Q: What does DD-r2SCANH give for La2Hf2O7 in C2/m?
A: The calculated E_gap is 6.74 eV.
Measurements on La2Hf2O7 (amorphous) find an optical gap of 5.43 eV (film, indirect, annealed at 850 C, transmittance Tauc plot).

Q: What does HSE06 give for HfTiVTa2C5 in Pm (+0.8% biaxial strain in the (001) plane)?
A: The calculated E_gap is 0.00 eV.

Q: What does PET-OMat-S (machine-learned potential) give for the Hf-Fe-Cu compound Hf4FeCu3 in Pmmm (+2.4% biaxial strain in the (001) plane)?
A: The V/N is 16.9 A^3/atom.

Task: estimate the mTASK result for the molybdenum tin sulfide MoSn3S8 in P3m1.
Answer: electronic DOS in a window of about ±0.4 eV centered on the Fermi energy 0.175 states/eV per atom

Q: What does r²SCAN give for hexagonal Ta2N in P-31m (+1.2% uniaxial strain along [1-100])?
A: The electronic DOS in a window of about ±0.2 eV centered on the Fermi energy is 0.330 states/eV per atom, the ΔE vs. the undeformed cell is 2.052 meV atom⁻¹ and the uniaxial normal stress (compression negative) is 4.426 GPa.

Task: estimate the r2SCAN+D3(BJ) result for the barium oxide Ba3O in Cmme.
Answer: E_form -1.34 eV per atom

Task: estimate the EAM (force field) result for Co2PtPd in P4/nmm.
Answer: lowest zone-centre optic mode frequency (negative when imaginary) 53.47 cm-1

Task: estimate the vdW-DF-cx result for Ge3 H3 Lu1 O6 in R3m.
Answer: directionally averaged hole effective mass (harmonic mean) 3.137 mₑ

Q: What does PBEsol give for the Au-Ag-Cu-In compound AuAgCu6In4 in P3m1?
A: The E_form is 0.04 eV per atom.

Q: What does r²SCAN give for Ga3AlN3P in Ima2?
A: The calculated E_gap is 0.00 eV.

Task: estimate the PBEsol result for Cu2 In2 S3 Te1 in C2 (at 2 GPa) (remark: doubtful: the gap is so narrow that the bands may be crossed or inverted).
Answer: calculated smallest valence-to-conduction band gap at the same k-point 0.100 eV

Task: estimate the PBEsol result for As1 Cd1 Sb1 Sn1 in Cc (+1% uniaxial strain along [001]).
Answer: ΔE vs. the undeformed cell 0.517 meV atom⁻¹ and uniaxial normal stress (compression negative) 0.575 GPa